{"compound": "amorphous InGaZnO4 surface with 6.9 OH groups per nm²", "system": "band of the antisymmetric deformation of CH3 bonded to Si (4 modes per cell) at the reacting site before the step O-H* + O-SiMe2(NMe2)* → (O)2SiMe2* + HNMe2 (earlier: SiMe2(NMe2)2 binds at O-H and loses NMe2 as HNMe2), 1.2 nm² supercell", "method": "DFT (PBEsol)", "remark": "such values missed their lab check in r2SCAN+rVV10; one small patch, and a learned potential made the glass", "intensity-weighted harmonic frequency ΣI_iω_i/ΣI_i [cm⁻¹]": 1378}
{"compound": "reaction Ir(EtCp)(cod)* → Ir(cyclo[C(CH2CH2)CHCHCHCH])(cod)* + H* on Ir(100)", "system": "cod: 1,5-cyclooctadiene", "method": "r2SCAN+rVV10//rev-vdW-DF2", "remark": "the same calculation in rev-vdW-DF2 missed its lab check", "activation barrier relative to the adsorbed reactant [eV]": 0.41, "transition-state energy referenced to the vapour-phase reactant [eV]": -1.82}
{"compound": "cluster of 6 Au atoms on the clean rutile TiO2(110) surface", "system": "prior to any reaction with the substrate", "method": "rev-vdW-DF2", "remark": "the same calculation in r2SCAN+rVV10 missed its lab check; depends on the slab's thickness", "E(heaped or upright) − E(flat-lying) [eV]": -0.26}
{"compound": "NH3 adsorbed on Rh(211) precovered with 9.4 NH per nm²", "system": "1.07 nm² cell", "method": "optB88-vdW//rev-vdW-DF2", "remark": "the same calculation in rev-vdW-DF2 missed its lab check on clean surfaces", "adsorption energy E_ads (negative = bound) [eV]": -0.56}